Simulation summary

[RPBE//rev-vdW-DF2] reaction W((CH3)3CN)2(N(CH3)2)2(g) → W(s) + 2 CH3C(CH2)CH3(g) + 2 CH3NCH2(g) + 2 H2(g) + N2(g) (remark: this method missed its lab check, putting depositions too far uphill): electronic reaction energy ΔEr = 2.99 eV, ΔrG at 200 °C, pi = 1 bar for every gas = -2.05 eV, ΔrG at 300 °C, pi = 1 bar for every gas = -2.93 eV, ΔrG at 400 °C, pi = 1 bar for every gas = -3.83 eV